DFT results

Formula & Space group & Method & Result \\
\hline
CsAgAmTe$_3$ & Cmcm, No. 63 & r2SCAN+rVV10 & states at Fermi level with spin-orbit coupling 0.55 per eV per atom \\
TaMnIrZn & I-4m2, No. 119 & r2SCAN meta-GGA & states at Fermi level with spin-orbit coupling 0.11 per eV per atom; cohesive energy with spin-orbit coupling 5.01 eV/atom \\
Pd$_2$PtAl$_3$ & P4/mmm, No. 123 & r2SCAN meta-GGA & states at Fermi level with spin-orbit coupling 0.30 per eV per atom \\
Pt$_6$AgSb & Fm-3m, No. 225 & r2SCAN meta-GGA & states at Fermi level with spin-orbit coupling 0.67 per eV per atom \\
TaMoC & C2/m & r2SCAN meta-GGA & states at Fermi level with spin-orbit coupling 0.37 per eV per atom \\
Ba2Ag4Sb3As & P-4m2 & r2SCAN+rVV10 & states at Fermi level with spin-orbit coupling 0.36 per eV per atom \\
Ba$_2$Au$_6$Si$_3$ & P-62m, No. 189 & r2SCAN meta-GGA & states at Fermi level with spin-orbit coupling 0.42 per eV per atom \\
Mg$_4$NiSb & Immm, No. 71 & r2SCAN meta-GGA & states at Fermi level with spin-orbit coupling 0.42 per eV per atom \\
Ca$_5$Hg$_3$ & I4/mcm, No. 140 & r2SCAN meta-GGA & states at Fermi level with spin-orbit coupling 0.82 per eV per atom \\
CuNiAuO$_4$ & Imma, No. 74 & r2SCAN+U & states at Fermi level with spin-orbit coupling 0.33 per eV per atom \\
NbIr & P21/m & r2SCAN meta-GGA & states at Fermi level with spin-orbit coupling 0.63 per eV per atom; cohesive energy with spin-orbit coupling 6.96 eV/atom \\
HfNiP$_2$ & P4/nmm, No. 129 & r2SCAN meta-GGA & states at Fermi level with spin-orbit coupling 0.30 per eV per atom; cohesive energy with spin-orbit coupling 5.27 eV/atom \\